α-cristobalite SiO2(101) with 4.9 single silanols per nm², reaction Y-O-H* + ZrCl4 → Y-O-ZrCl3* + HCl (next cycle's ligand exchange; following O-H* + YCp3 → O-Y(C5H5)2* + CpH and then O-Y(C5H5)2* + H2O → O-Y(C5H5)(OH)* + CpH and then O-Y(C5H5)(OH)* + H2O → O-Y(OH)2* + CpH; the grafted Y is bonded to three O and one OH of the surface), 1.63 nm² cell by transition-state theory on r2SCAN+rVV10 (remark: this method missed its lab check on barriers; a surface group had already gained or lost an atom, unlike in the equation; the products lie above the transition state; the starting fragment isn't quite the equation's) => log10 surface reaction rate constant (s⁻¹, from the adsorbed state, 100 °C) -2.7, log10 surface reaction rate constant (s⁻¹, from the adsorbed state, 200 °C) 0.5, log10 surface reaction rate constant (s⁻¹, from the adsorbed state, 300 °C) 2.6, log10 surface reaction rate constant (s⁻¹, from the adsorbed state, 400 °C) 4.0
H-terminated Ge(111) (one H per surface Ge atom), etch step (*Ge)3Ge(OH) + H2O(g) + NH3(g) → (*Ge)2Ge(OH)2 + *GeH + NH3(g) (H2O breaking the Ge-Ge back bond, with NH3 as the proton's relay), cell area 1.25 nm² by transition-state theory on RPBE//r2SCAN+rVV10 (remark: r2SCAN+rVV10 missed its lab check on barriers) => log10 of the elementary-step rate constant in s⁻¹ from the adsorbed state at T = 25 °C -36.8, log10 of the elementary-step rate constant in s⁻¹ from the adsorbed state at T = 250 °C -16.2
amorphous Si3N4 functionalized with NH2 (4.3/nm²) and NH (4.3/nm²), etch step (*N)Si(OH)3 + H2O(g) → *NH + Si(OH)4(g) (H2O breaking the last Si-N back bond; once the site has reacted with 2 H2O), reacting Si initially has nearest neighbors O at 1.62, 1.64 and 1.64 Å and N at 1.75 Å and loses its bond to the one at 1.75 Å, 1.16 nm² cell by transition-state theory on HSE06-D3(BJ)//r2SCAN+rVV10 with a CCSD(T) cluster correction (remark: r2SCAN+rVV10 missed its lab check on barriers; its edge-sharing tetrahedra may be unusually reactive; one patch of a glass that a learned potential made; one site of one small amorphous model; the surface is metastable, as it has a lower form) => log10 of the elementary-step rate constant in s⁻¹ from the adsorbed state at T = 25 °C -18.3, log10 of the elementary-step rate constant in s⁻¹ from the adsorbed state at T = 250 °C -5.2, log10 of the elementary-step rate constant in s⁻¹ from the adsorbed state at T = 600 °C 1.7
otherwise hydrogen-terminated Si(001) 2x1 surface, reaction GeH3SiH3(g) → GeH2SiH3* + H* (dissociative adsorption) at neighbouring atoms of two dimers in one row (bare Si and bare Si), 2.36 nm² supercell by transition-state theory on rev-vdW-DF2//r2SCAN+rVV10 (remark: r2SCAN+rVV10 missed its lab check on barriers) => log10 k_ads→TS (k in s⁻¹) at 1000 °C 12.2